Computed values

According to DFT (r2SCAN), yttrium hafnium oxide (Y2HfO5) (Cmcm) has a computed E_gap of 4.74 eV.
At the GW (G0W0 from r2SCAN) level, CaBeBCN (P4/mbm) (start: r²SCAN) shows a computed E_gap of 1.84 eV.
At the hybrid DFT (HSE06) level, Al2(CN2)3 (R-3c) shows a computed smallest direct gap of 4.25 eV, a D_calc of 2.46 g/cm3 and a formation energy ΔE_cp relative to the most competing phases of 134 meV per atom.
According to DFT (PBEsol), intermetallic Pb3Sn2 (Cmcm) has a net magnetization of 0.00 μB per atom.
According to DFT (r2SCAN), Sc2CF2 (C2/m) has a net magnetization of 0.00 μB per atom.
At the DFT (r2SCAN) level, the (102) facet of ScGeO (P4/nmm) shows an E_vac − E_F of 3.88 eV.
At the r2SCAN+rVV10 level, defect chalcopyrite ZnGa2Se4 shows a computed smallest direct gap of 2.06 eV. Measurements on ZnGa2Se4 (I-4) find a band gap of 2.2 eV (defect chalcopyrite, 298 K, approximate).
At the DFT (r2SCAN) level, potassium cobalt aluminum silicide (KCo2Al8Si) (Cmmm) shows a shear modulus of 70 GPa and a Young's modulus of elasticity of 167 GPa.
According to hybrid DFT (HSE06), gallium hafnium niobium oxide (GaHfNbO6) (P42nm) has an average volume per atom of 11.4 Å³/atom.
At the r2SCAN+rVV10 level, cadmium zinc iodide (CdZn2I6) (Pc) shows a shear modulus of 5 GPa and a Young's modulus of elasticity of 12 GPa.
According to Boltzmann equation in the hybrid HSE06, Na2LiTaNb2O6 (P3m1) (temperature: 300) has an average lattice thermal conductivity at 300 K from the Boltzmann transport equation (HSE06) of 21.10 W m-1 K-1, a lowest directional lattice thermal conductivity at 300 K from the Boltzmann transport equation with HSE06 of 2.67 W m-1 K-1, a ratio of κ_L along the most conductive direction to that along the least conductive at 300 K (Boltzmann transport, HSE06) of 11.37, a mode-averaged relative phonon linewidth ⟨Γ/ω⟩ (HSE06 + BTE, 300 K) of 1.50 % and a relative coherence contribution to the lattice thermal conductivity at 300 K (BTE, HSE06) of 1.35 %.
At the r2SCAN with independent particles and HSE06's gap, at 589 nm level, gallium selenide (GaSe) (Pnnm) shows a birefringence at 589 nm (if below the direct band gap) of 0.914 and an index of refraction at λ = 589 nm (if hν is below the direct bandgap) of 3.64.
According to hybrid DFT (HSE06), aluminum sulfide (Al2S3) (I41/amd) (temperature: 300) has a lattice contribution to the thermal conductivity at 300 K, maximum over all directions (Boltzmann transport, HSE06) of 6.23 W m-1 K-1, a mean phonon thermal conductivity κ_ph at 300 K for isotopically pure material (Boltzmann transport, HSE06) of 6.20 W m-1 K-1, a proportion of heat-carrying phonon scattering due to 4-phonon interactions at 300 K (Peierls-Boltzmann equation, HSE06 hybrid functional) of 3.7 %, a Λ_50 at 300 K (phonon BTE, HSE06) of 70.6 nm, a HSE06 lattice thermal conductivity in the a direction at 300 K from the phonon BTE of 6.23 W m-1 K-1 and a lattice thermal conductivity κ_b at 300 K from HSE06 BTE calculations of 6.23 W m-1 K-1.
At the Boltzmann equation in r2SCAN+rVV10 level, Cu2BeGeTe4 (I-4) shows a relative coherence contribution to the lattice thermal conductivity at 300 K (BTE, r2SCAN) of 0.47 %, an anisotropy factor κ_lat(max)/κ_lat(min) at T = 300 K from the BTE with the r2SCAN meta-GGA of 1.09, a lowest principal lattice thermal conductivity at 300 K from the phonon Boltzmann equation with r2SCAN force constants of 11.86 W m-1 K-1, an average frequency-normalised phonon linewidth at 300 K (Boltzmann transport, r2SCAN) of 0.97 % and a directionally averaged lattice thermal conductivity κ_L at 300 K from the r2SCAN phonon BTE of 12.57 W m-1 K-1.
According to DFT (r2SCAN), Ti4GeB2N2 (P-6m2) has a r2SCAN resistivity of a square wire of width 8 nm at 300 K of 28.5 μΩ-cm.
At the r2SCAN+rVV10 level, NF3 (R3m) shows an average volume per atom of 13.5 Å³/atom.
At the hybrid DFT (HSE06) level, yttrium niobium oxide (YNb3O6) (R32) shows a computed smallest direct gap of 2.34 eV and a D_calc of 6.10 g/cm3.
According to DFT (r2SCAN), Cu3Au3Ta2Te8 (R3m) (temperature: 300) has a r2SCAN Boltzmann-transport lattice thermal conductivity κ_l along the best-conducting direction at 300 K of 1.84 W m-1 K-1, a lattice contribution to the thermal conductivity at 300 K (directional average, single isotope per element, r2SCAN + BTE) of 1.84 W m-1 K-1, a four-phonon (4ph) share of scattering among the phonons responsible for heat transport at 300 K from the Peierls–Boltzmann equation in r2SCAN of 9.4 %, a MFP below which phonons contribute 50% of κ_lat at 300 K (r²SCAN, BTE) of 93.7 nm, a r2SCAN phonon thermal conductivity in the a direction at 300 K from Boltzmann transport theory of 1.84 W m-1 K-1 and a component of the lattice thermal conductivity tensor along b at 300 K (DFT-r2SCAN, BTE) of 1.84 W m-1 K-1.
At the r2SCAN+rVV10 level, the (0001) facet of Hf3TeSe5 (P31m) shows a γ_surf of 0.15 J/m².
According to DFT (r2SCAN), the (310) facet of titanium tantalum nitride (Ti4TaN5) (I4/m) has an E_vac − E_F of 2.78 eV.
According to r2SCAN+rVV10, InGaN2 (I-42d) (temperature: 300) has a κ_L,c(300 K) from DFT (r2SCAN) + phonon BTE of 61.71 W m-1 K-1.
At the DFT (PBEsol) level, lutetium copper tantalum oxide (LuCu6Ta7O22) (C2) shows a net magnetization of 0.00 μB per atom.
According to r2SCAN+U, CuO (P-1) has a net magnetization of 0.00 μB per atom.
At the DFT (r2SCAN) level, the (20-3) facet of intermetallic Ta5Nb4Ni28 (C2/m) (without spin polarization) shows an E_vac − E_F of 4.33 eV.